Calculated properties

[r2SCAN] barium gold tin germanide Ba2Au4Sn3Ge in P-4m2, No. 115: maximum ρλ over the transport axes = 43.2 ×10⁻¹⁶ Ω m²
[r2SCAN] Sc5TiP6 in C2/m: maximum ρλ over the transport axes = 28.6 ×10⁻¹⁶ Ω m²